Ir(acac)3 adsorbed on B-precovered Ir(111) (23.0 B/nm²), 1.61 nm² cell, acac: acetylacetonate
functional: rev-vdW-DF2
remark: the layer has a lower arrangement that the search missed; the search may have missed a lower arrangement of the layer
total net Bader charge summed over the adsorbate atoms: 0.13 e
adsorption-induced work function change: -1.64 eV
harmonic ν_max of the adsorbate: 3112 cm⁻¹

HfSiO4 in I41/amd, La on Hf's site next to interstitial H, charge +2, spin 1, about C1 symmetry, nucleus: O with 1 Si at 1.64 Å and 1 Hf at 2.07 Å, 6.67 Å from the atom with the most spin
functional: HSE06
remark: the defect's images may have set the spin's place
p-orbital spin population in the atom's PAW sphere: 0.452 electrons

bare β-Mo₂N-type tetragonal W₂N(001), ordered monolayer of the thiol C4H10S (R-SH → RS* + ½ H2, R = butyl)
functional: r2SCAN+rVV10 on rev-vdW-DF2 geometries
remark: this kind of calculation missed its lab check
surface coverage giving the lowest energy per molecule, out of 3.64 and 5.46: 3.64 molecules/nm²

subsurface interstitial S under the Nb(110) surface, 1.6 S atoms/nm², most stable site up to 2.15 Å deep
functional: BEEF-vdW on rescaled rev-vdW-DF2 geometries
remark: the same calculation in rev-vdW-DF2 missed its lab check on pure metals; a host atom moved far off its site
S absorption energy relative to H₂S(g) − H₂(g) (negative if exothermic): -0.58 eV
E_rel with respect to S_ads: 2.63 eV

TiSi in Pnma, Cu impurity, element-rich limits at μi = μi(pure element) or where a vacancy formation energy reaches zero, other compounds neglected
functional: RPBE on r2SCAN geometries
remark: the same calculation in r2SCAN missed its lab check
equilibrium activation energy Q for diffusion via Ti vacancies in the Ti-rich limit, measured from its lowest-energy site: 8.84 eV
equilibrium Ea for Ti-vacancy-assisted diffusion from the ground-state site, Si-rich: 4.40 eV

HCO on Ru(0001) with 4.9 preadsorbed C₂H₅ per nm², slab cell with a surface area of 1.02 nm²
functional: r2SCAN+rVV10//rev-vdW-DF2
remark: the same calculation in rev-vdW-DF2 missed its lab check on clean surfaces; an adsorbed state may be short-lived; the layer has a lower arrangement that the search missed; the search may have missed a lower arrangement of the layer
adsorption energy difference from the bare surface (positive if weaker): 0.06 eV

OH adsorbed on AlN(10-10), with one OH on each top Al and one H on each top N, undissociated, 1.08 molecules/nm²
functional: r2SCAN+rVV10
remark: not checked against measurements; the surface is metastable, as it has a lower form; at best metastable, as a reacted form is lower in r2SCAN+rVV10; a bond of the surface opens
adsorbate binding energy Eb (more negative = stronger binding): -0.68 eV

CF₂ on the unhydrogenated diamond(100) (2×1) surface with symmetric C–C dimers, undissociated, 0.99 molecules/nm²
functional: r2SCAN+rVV10
remark: a lower magnetic state wasn't used
surface deformation energy: 1.05 eV
E_def(adsorbate): 0.07 eV
interaction energy of the deformed adsorbate and surface: -4.87 eV
E_ads,nl (nonlocal dispersion part of the adsorption energy): -0.21 eV
change in zero-point vibrational energy on adsorption: 0.14 eV
highest-frequency harmonic mode of the adsorbate: 1351 cm⁻¹